{"formula": "amorphous In-Ga-Zn oxide (In:Ga:Zn = 1:4:1)", "case": "Zn atom (neighbours O at 1.90, 2.05, 2.07 and 2.39 Å; H at 1.64 Å; nearest metal Ga at 2.79 Å; 1.64 Å from the defect) at an O vacancy holding one H (charge -1; as H on metal; the missing O was bonded to 3 Ga and 1 Zn; nearest metals Ga at 1.5 Å, Ga at 1.8 Å, Zn at 2.2 Å, Ga at 2.4 Å and Zn at 3.4 Å)", "xc": "LAK ΔSCF on r2SCAN geometries", "remark": "not checked against measurements; a learned potential made the glass; it may ionize in a larger cell; metals trap two of the electrons, and in HSE06 such forms are almost never as stable as charge +1; without the cell's charged background, about 0.2 eV higher per unit of positive charge", "Zn 2p BE shift vs. mean Zn BE of the defect-free film [eV]": -0.15}
{"formula": "a-InGaZnO₄ (cooling rate 3 K/ps)", "case": "O atom (bonded to 1 In, 1 Ga and 1 Zn; 3.17 Å from the defect) at an O vacancy holding two H (charge 0; as two H on metals; the missing O was bonded to 2 In and 2 Zn; nearest metals In at 2.0 Å, Zn at 2.0 Å, Zn at 2.2 Å, In at 2.7 Å and Ga at 3.3 Å)", "xc": "HSE06 on r2SCAN geometries", "remark": "such values missed their lab check; a learned potential made the glass", "¹⁷O C_Q [MHz]": 5.40}
{"formula": "h-BN", "sg": "P63/mmc", "case": "Mg on B's site, net spin 2 μB at charge +1 and 1 μB at charge 0", "xc": "DFT-HSE06", "remark": "it has rearranged away from the named sites; such energies were too low in their lab check", "vertical optical emission energy, conduction band to defect, charge +1 before capture [eV]": 3.98, "vertical optical transition energy for electron ionization at q = 0 [eV]": 5.12, "vertical emission energy for recombination of a valence band hole with the defect in charge state 0 [eV]": 0.42, "E_abs for hole photoemission to the valence band from q = +1 (vertical) [eV]": 1.56}
{"formula": "hydroxylated (0001) surface of wurtzite ZnO with 5.6 bridging OH groups per nm²", "case": "O atom (in C3H7O; bonded to C, and to Zn of the surface; accepting 2 H bonds from O) of reacted iPrOH (split into C3H7O (on Zn) and H (on O)), adsorption density 0.92 nm⁻²", "xc": "r2SCAN ΔSCF on r2SCAN+rVV10 geometries", "remark": "not checked against measurements; the slab has an unscreened polarization field; other products may be lower", "ΔE_B(O 1s) relative to O bonded to H and C in the free 2-propanol molecule [eV]": -4.60, "initial-state part of the O 1s shift (relative to O bonded to H and C in gaseous iPrOH) [eV]": -2.10, "final-state (screening) part of the O 1s shift (relative to O bonded to H and C in gaseous iPrOH) [eV]": -2.50}
{"formula": "zinc-blende GaAs", "sg": "F-43m", "case": "C on Ga's site, neutral, 1 unpaired electron", "xc": "HSE06 (partly with r2SCAN force constants) + T-matrix", "remark": "not checked against measurements; leaves out scattering by the defect's spin or reorientation; the change in the bonds probably reaches beyond the atoms calculated; from a small supercell, whose images affect the defect strongly", "first (lowest) phonon-scattering resonance frequency, from phase shifts, whether sharp or broad [THz]": 3.6}
{"formula": "interstitial H near the GeO₂/Ge(111) interface", "case": "d = 2.2 Å from interface 1 into a-GeO₂, bonding: 1 O (q = +1), 1 O (q = -1)", "xc": "TASK", "remark": "one site in one model; the H stays a proton, with its electrons on the stack's own atoms; the same calculation in HSE06 missed its lab check", "defect effective U parameter centered on charge state 0 [eV]": -0.25}
{"formula": "low-cristobalite SiO₂(101) with 4.9 OCH₃ per square nanometre", "case": "etch step (*O)3Si(OCH3) + HCl(g) → (*O)3SiCl + CH3OH(g) (HCl replacing OCH3), cell area 1.63 nm²", "xc": "transition-state theory on rev-vdW-DF2//r2SCAN+rVV10", "remark": "r2SCAN+rVV10 missed its lab check on barriers", "log10(r/s⁻¹) for barrier crossing per vacant site from the gas at 1 Torr and 25 °C": -15.9, "log10(r/s⁻¹) for barrier crossing per vacant site from the gas at 1 Torr and 250 °C": -8.2, "log10(r/s⁻¹) for barrier crossing per vacant site from the gas at 1 Torr and 600 °C": -4.0, "log10(k/s⁻¹) for barrier crossing from the adsorbed state at 25 °C": -11.2, "log10(k/s⁻¹) for barrier crossing from the adsorbed state at 250 °C": -1.4, "log10(k/s⁻¹) for barrier crossing from the adsorbed state at 600 °C": 3.8}
{"formula": "2H-WSe2 (P63/mmc) with Ge on 2.08% of the Se sites (6.7×10²⁰ cm⁻³)", "case": "bulk layered crystal, periodic array of neutral dopants, at the undoped r2SCAN+rVV10 lattice, no spin-orbit coupling", "xc": "TASK on r2SCAN+rVV10 geometries", "remark": "not checked against measurements; the valence band edge is ill-defined", "computed average position of the impurity-derived gap band with respect to the valence band top [eV]": 0.52, "computed in-gap impurity band minimum (energy above the VBM) [eV]": 0.46, "computed upper edge of the dopant-induced band in the gap with respect to the valence-band maximum [eV]": 0.64, "in-gap impurity band (IB) occupancy [%]": 0.0, "Ge character of the in-gap impurity band [%]": 32, "weight on the first coordination shell of Ge of the impurity band (IB) within the bandgap [%]": 26}
{"formula": "Na₂Si₂O₅ (amorphous)", "case": "reaction Si-O + HF → Si-F + H-O of one molecule with one Si-O bond, one 1.67 Å bond taken as typical, in a 128° Si–O–Si linkage with 4 O on the attacked Si and 2 Si on the leaving-group O, reactant state with the molecule nearby", "xc": "r2SCAN+rVV10", "remark": "a learned potential made the glass; other bonds change too", "distance between the attacked Si and the leaving O [angstrom]": 1.71, "distance of the molecule's fluorine atom from the attacked silicon atom [angstrom]": 3.45, "distance d(F–H) between the molecule's F and the H being transferred [angstrom]": 1.04, "distance between the leaving-group oxygen and the transferring hydrogen [angstrom]": 1.34}
{"formula": "rutile GeO2", "sg": "P42/mnm", "case": "Co on Ge's site, charge 0, spin 1/2, about D2h symmetry, nucleus: O with 3 Ge at 1.86 to 1.91 Å, 3.46 Å from the atom with the most spin, mean of 4 alike", "xc": "DD-PBE0 on HSE06 geometries", "isotropic part of the ¹⁷O hyperfine tensor [MHz]": 0.35, "anisotropic ¹⁷O hyperfine coupling constant b (A∥ = a + 2b) [MHz]": 0.27, "¹⁷O quadrupolar coupling constant C_Q [MHz]": 7.91, "atomic spin population (Voronoi partitioning) [electrons]": 0.000}
{"formula": "wurtzite GaN", "sg": "P63mc", "case": "interstitial F next to interstitial F, charge -1, Cs symmetry, atom: the defect's F with the shorter distance to its nearest Ga, with 3 Ga and 1 N as neighbours", "xc": "DFT-r2SCAN", "single-atom spring constant k_max along the stiffest direction with all other atoms clamped [eV/Å²]": 16.8, "intermediate principal value of the onsite force-constant tensor Φ_ii (all other atoms clamped) [eV/Å²]": 9.41, "minimum principal value of the onsite force-constant tensor Φ_ii (all other atoms clamped) [eV/Å²]": 6.28}
{"formula": "RhSi", "sg": "Pnma", "case": "dissolved V, rich limits set by the pure elements or spontaneous vacancies, ignoring other compounds", "xc": "RPBE on r2SCAN geometries", "remark": "the same calculation in r2SCAN missed its lab check; this route is in doubt", "equilibrium activation energy for diffusion by the Rh vacancy mechanism, relative to its most stable site (Rh-rich limit) [eV]": 6.15, "equilibrium activation energy for diffusion by the Rh vacancy mechanism, relative to its most stable site (Si-rich limit) [eV]": 3.61}
{"formula": "CaO", "sg": "Fm3̄m, no. 225", "case": "[111] tensile deformation with full transverse and shear relaxation", "xc": "DFT-r2SCAN", "remark": "past the first instability in r2SCAN", "transverse strain along [11̄0] at 50% tensile strain [%]": 3.6}
{"formula": "the gas-phase abstraction AlH(CH3)2 + O → AlH(CH2)(CH3) + OH", "xc": "ωB97X-D3(BJ)", "partial atomic charge (Hirshfeld) on Al in product 1 [e]": 0.52, "O-H distance (new bond, second product) [angstrom]": 0.98, "O–H Mayer bond order in the second product (new bond)": 0.99, "Hirshfeld partial charge q(O) in the second product [e]": -0.17}
{"formula": "HfZrO₄", "sg": "Pc, no. 7", "case": "(Si_Hf + V_O) complex, O site, CN = 2 Hf + 1 Zr, ⟨d⟩ = 2.11 Å, M = 0 μB (q = +2) and 1 μB (q = +1)", "xc": "HISS + one-dimensional multiphonon theory with HSE06 coupling", "remark": "one charge is never the lowest (negative U); from an extrapolated curve; near or past the s-wave limit, so it only shows fast capture; such values missed their lab check badly, and real capture can be far faster", "direct NMP electron capture cross section, 300 K, charge state +2 [cm²]": 2.8e-13}
{"formula": "monoclinic ZrO₂", "case": "(Ga_Zr + Ta_Zr) complex, charge -1, spin 1/2, about C1 symmetry, nucleus: O with 1 Ga at 2.07 Å, 2 Zr at 2.17 to 2.42 Å and 1 Ta at 2.22 Å, 2.22 Å from the atom with the most spin", "xc": "DD-PBE0 on HSE06 geometries", "isotropic part of the ¹⁷O hyperfine tensor [MHz]": -0.03, "anisotropic ¹⁷O hyperfine coupling constant b (A∥ = a + 2b) [MHz]": -3.20, "¹⁷O quadrupolar coupling constant C_Q [MHz]": -2.53, "atomic spin population (Voronoi partitioning) [electrons]": 0.030}
{"formula": "clean C54-TiSi₂(001)", "case": "F atom (in F4Ta; bonded to Ta; one of 2 alike) of reacted TaF5 (split into F4Ta (on Si and Ti) and F (on Ti)), adsorption density 0.64 nm⁻²", "xc": "r2SCAN ΔSCF on r2SCAN+rVV10 geometries", "remark": "its lab check passed, but had no case like this; the thin slab distorts; the surface is metastable, as it has a lower form; other products may be lower", "F 1s core-level binding energy relative to E_F (calibrated against one experimental peak) [eV]": 684.57}
{"formula": "alpha-Bi₂Se₃", "case": "Ag_Bi center", "xc": "DFT-HSE06", "remark": "a further charge may be stable; this method missed its lab check", "maximum stable charge state, q_max [e]": 0.00, "lowest value of q among the stable charge states [e]": -2}
{"formula": "the reaction Mo(N(CH3)2)4* → Mo(CH3NCH2)(N(CH3)2)3* + H* on Mo(321) precovered with 10.8 H per nm²", "case": "1.67 nm² cell", "xc": "harmonic transition-state theory on r2SCAN+rVV10//rev-vdW-DF2", "remark": "the same calculation in rev-vdW-DF2 missed its lab check on clean surfaces' barriers; the barrier may be too low, as DFT didn't follow the whole path; may be too fast, as any rise to the separated fragments isn't counted", "log10 k_f(200 °C) in s⁻¹": 8.7, "log10 k_f(300 °C) in s⁻¹": 9.3, "log10 k_f(400 °C) in s⁻¹": 9.8, "log10 of the reactive sticking probability at 300 °C, assuming no blocking by the layer": 0.0}
{"formula": "amorphous In-Ga-Zn oxide (In:Ga:Zn = 3:2:1)", "case": "Ga atom (bonded to 4 O; 2.60 Å from the defect) at interstitial H (charge -1; as a hydroxyl; nearest metals Ga at 2.6 Å, Ga at 2.6 Å, In at 2.6 Å, Ga at 2.6 Å and In at 2.7 Å)", "xc": "LAK on r2SCAN geometries", "remark": "such values missed their lab check; a learned potential made the glass; it may ionize in a larger cell; metals trap two of the electrons, and in HSE06 such forms are almost never as stable as charge +1", "C_Q(⁷¹Ga) [MHz]": 16.6}
{"formula": "amorphous In-Zn oxide (In:Zn = 1:5)", "case": "O atom (bonded to 4 Zn at 1.91 to 2.03 Å), defect-free, quenched sample 3", "xc": "DFT-r2SCAN", "remark": "such values missed their lab check; a learned potential made the glass", "¹⁷O C_Q [MHz]": -2.62, "quadrupolar asymmetry": 0.18}
{"formula": "β-Ga2O3", "sg": "C2/m", "case": "In on Ga's site next to Zn on Ga's site, charge 0, spin 1/2, on the Ga site with 4 O at a mean 1.84 Å and the Ga site with 6 O at a mean 2.00 Å, about Cs symmetry, nucleus: Zn with 4 O at 1.88 to 2.02 Å, part of the defect, 2.02 Å from the atom with the most spin", "xc": "DFT-HSE06", "eQV_zz/h (⁶⁷Zn) [MHz]": 28.5, "η_EFG": 0.40, "atomic spin population (Voronoi partitioning) [electrons]": 0.017, "l = 0 projected spin population in the atom's PAW sphere [electrons]": -0.005, "l = 1 component of the spin population in the atom's PAW sphere [electrons]": -0.005, "d-orbital spin population in the atom's PAW sphere [electrons]": 0.027}
{"formula": "YPtGe₂", "sg": "Immm, no. 71", "case": "r²SCAN geometry, a < b < c setting", "xc": "LAK + Boltzmann transport with a constant mean free path", "remark": "the same calculation in r2SCAN missed its lab check; so anisotropic that a polycrystal's value can lie far from the mean", "ordinary R_H at 295 K (H ∥ a, low-field limit, negative if electron-like) [×10⁻¹⁰ m³/C]": 7.49, "initial slope dρ_H/dB of the ordinary Hall resistivity for B ∥ b at 295 K (negative if electron-like) [×10⁻¹⁰ m³/C]": 3.25, "295 K low-field ordinary Hall coefficient (B along c, electrons negative, holes positive) [×10⁻¹⁰ m³/C]": 8.60, "direction-averaged ordinary low-field Hall coefficient R_H at 295 K (negative for electrons) [×10⁻¹⁰ m³/C]": 6.45}
{"formula": "gallium zinc oxide (amorphous, 1 Ga per 5 Zn)", "case": "O atom (bonded to 1 Ga and 2 Zn at 1.79 to 1.93 Å), pristine structure from quench run 5", "xc": "DFT-r2SCAN", "remark": "such values missed their lab check; a learned potential made the glass; the sign means little, as η is near 1", "¹⁷O C_Q [MHz]": 3.77, "quadrupolar asymmetry": 0.92}
{"formula": "2H-WS₂", "case": "(V_S + V_W) complex, 2H polytype, at the measured lattice, charge -2, atom: W with 5 S at 2.27 to 2.40 Å, 2.4 Å from the defect", "xc": "PBEsol ΔSCF on r2SCAN geometries", "remark": "such values missed their lab check, which had only other elements; the ground state's spin is unsure", "binding-energy shift of the W 4f photoemission peak from its position in the defect-free material [eV]": -1.19}
{"formula": "reaction Ni(tmeda)Cl2* → Ni(CH3N(CH2)CH2CH2N(CH3)CH3)Cl2* + H* on Al/Ni-terminated NiAl(110)", "case": "tmeda: tetramethylethylenediamine", "xc": "RPBE//rev-vdW-DF2", "remark": "this method puts whole depositions too far uphill; may be bound too weakly, as this method favours another spin", "reaction energy for separately adsorbed reactants and products [eV]": 0.24}
{"formula": "Ge", "sg": "Fd3̄m, no. 227", "case": "ordered alloy formed by replacing 1 out of every 32 Ge atoms with Si, neutral Ge₃₁Si supercell, space group I4̄3m, uniaxial tension along [111], all other stress components relaxed", "xc": "RPBE", "true stress at 15% elongation [GPa]": 11.0, "true stress at 17.5% elongation [GPa]": 11.1, "true stress at 18.8% elongation [GPa]": 10.9, "true stress at 20% elongation [GPa]": 10.6}
{"formula": "interstitial H in amorphous Sn-Zn oxide (Sn:Zn = 2:1)", "case": "mean over sites", "xc": "HISS", "remark": "a learned potential made the glass; not checked against measurements; in r2SCAN it would probably ionise first at most sites; a larger cell would probably lower r2SCAN's barrier at some sites", "minimum one-step diffusion barrier for H hopping between metal neighbors in the -1 charge state [eV]": 0.92}
{"formula": "cubic diamond (C)", "case": "(O_C + V_C) complex, charge +1, spin 1/2, about Cs symmetry, nucleus: C with 3 C at 1.49 to 1.51 Å, 2.66 Å from the atom with the most spin", "xc": "DFT-HSE06", "remark": "may be spin-contaminated", "isotropic ¹³C hyperfine coupling constant [MHz]": -130, "b(¹³C) (where A∥ = a + 2b) [MHz]": -43.1, "atomic spin population (Voronoi partitioning) [electrons]": -0.422, "l = 0 projected spin population in the atom's PAW sphere [electrons]": -0.026, "l = 1 component of the spin population in the atom's PAW sphere [electrons]": -0.244}
{"formula": "HF adsorbed on Rh(100)", "xc": "optB88-vdW//rev-vdW-DF2", "remark": "the same calculation in rev-vdW-DF2 missed its lab check", "E_ads (negative if bound) [eV]": -0.23}
{"formula": "gas-phase Cl/N(CH₃)₂ exchange between PtCl₂(CO)₂ and Al(N(CH₃)₂)3 yielding Pt(N(CH₃)₂)Cl(CO)₂ and Al(N(CH₃)₂)2Cl", "xc": "ωB97M-V//ωB97X-D3(BJ)", "remark": "not checked against measurements", "enthalpy of reaction at 298 K [kJ mol⁻¹]": 0.6, "Gibbs free energy of reaction at 100 °C and 1 bar [kJ mol⁻¹]": -4.5, "Gibbs free energy of reaction at 200 °C and 1 bar [kJ mol⁻¹]": -5.7, "Gibbs free energy of reaction at 300 °C and 1 bar [kJ mol⁻¹]": -6.9, "Gibbs free energy of reaction at 400 °C and 1 bar [kJ mol⁻¹]": -8.1}
{"formula": "strontium-doped Hf₀.₅Zr₀.₅O₂ in the polar Pca2_1 phase, Sr on 6.25% of cation sites with compensating V_O on 3.12% of O sites", "case": "biaxially strained (-2%) (111) film, single Hf₁₅Zr₁₅Sr₂O₆₂ SQS, coherent polarization reversal, O-crossing path through Pbcm (cation planes traversed)", "xc": "r2SCAN+rVV10", "remark": "not checked against measurements", "ferroelectric switching barrier [meV per formula unit]": 117.8, "energy offset of the reversed-polarization state from the starting state, without dopant migration [meV per formula unit]": 0.6, "½ΔP on switching, c-axis component [μC/cm²]": 61.9, "spontaneous polarization P_s perpendicular to the film plane [μC/cm²]": 36.9}